formula, case, method, remark, VBM depth below vacuum [eV]
AlI₃, sheet, DFT-PBE, -, 6.2
BiSbSe3, sheet, MS2, -, 5.6
In₂Ga₂SSe₃, "sheet, biaxial in-plane strain ε = +1.2%", PW91, doubtful, 6.1
HfPtS4, sheet, DFT-r2SCAN, -, 6.4
ZrTiP₂Cl₂, sheet, MS2, doubtful, 6.7
WTeSe, sheet, DFT (LDA), doubtful, 4.9
CaZnCl4, "sheet, +1.5% biaxial strain in its plane", DFT-PBE, -, 7.9
GeBi₂Te₄, sheet, HSE06@PBE, doubtful, 4.8